| compound | symmetry | case | theory | net moment [μB/atom] | experimental value |
|---|---|---|---|---|---|
| bcc elemental iron | Im$\bar{3}$m | - | PBEsol | 2.12 | saturation moment per atom = 2.219 μB (bcc) |
| Ba$_{2}$NiO$_{6}$V | Fm$\bar{3}$m | - | PBE+U | 0.10 | - |
| Ca$_{3}$FeO$_{6}$Y | R$\bar{3}$c | - | PBE+U | 0.00 | - |
| NaCl-type praseodymium monophosphide | - | - | LAK | 1.00 | - |
| AlAuMn$_{2}$ | Pmmm | -1.5% biaxial strain in the (001) plane | PBE | 1.53 | - |
| silver chromium dioxide | P2/m | - | PBEsol+U | 0.00 | - |
| manganese gallium sulfide | I$\bar{4}$ | - | PBEsol+U | 0.71 | - |
| RbCuMnS2 | I-4m2 | -1.5% biaxial strain in the (001) plane | PBE | 1.00 | - |
| barium manganese trioxide | P6$_{3}$mc | +0.75% biaxial strain in the (0001) plane | PBEsol | 0.60 | - |
| CrS$_{4}$Ta | Cmmm | on the lattice of CrTaSe4 | PBE | 0.47 | - |
| BFe$_{2}$Sb | P2$_{1}$ | - | r2SCAN | 1.03 | - |
| F$_{7}$KNi$_{2}$ | Cmmm | - | r2SCAN | 0.00 | - |
| Fe$_{4}$Ni | R$\bar{3}$m | at 6 GPa | r2SCAN | 2.37 | Fe0.8Ni0.2 (alloy) at ambient pressure: saturation moment per atom = 2.22 μB |
| FeMoNiPt | P4mm | - | WC | 0.83 | - |
| manganous oxide | I$\bar{4}$m2 | +1.5% biaxial strain in the (001) plane | PBE+U | 0.00 | - |
| CoCu | I4$_{1}$/amd | - | PBEsol | 0.82 | - |
| filled skutterudite EuOs$_{4}$Sb$_{12}$ | - | +1% uniaxial strain along [111] | PBE | 0.36 | unstrained EuOs4Sb12 (filled skutterudite, Im-3): saturation moment per atom = 0.353 μB (single crystal, printed per Eu) |
| manganese monotelluride | Cmcm | +2.4% uniaxial strain along [010] | PBE | 0.00 | - |
| F$_{3}$Ni$_{2}$O$_{9}$V$_{4}$ | Amm2 | - | r2SCAN | 0.39 | - |
| HfS$_{4}$V | - | two-dimensional structure | LDA | 0.16 | - |
| B2 CoFe | Pm-3m | - | r2SCAN+rVV10 | 2.39 | saturation moment per atom = 2.5 μB (ordered CsCl type, 298 K, atomically ordered, approximate value) |
| EuFe$_{2}$Ga$_{9}$ | P6/mmm | - | PBE+U | 0.58 | - |
| CoGe$_{2}$MnRu$_{2}$ | P3m1 | on the lattice of MnFe2CoGe2 | LDA | 0.66 | - |
| Cu2NiSnS4 | I-4 | - | PBE | 0.13 | - |